{"compound": "ScGaN2", "space_group": "P3m1", "system": "+2% biaxial strain in the (11-20) plane", "method": "GLLB-SC", "remark": "doubtful", "harmonic mean of the directional hole effective masses [m₀]": 0.995}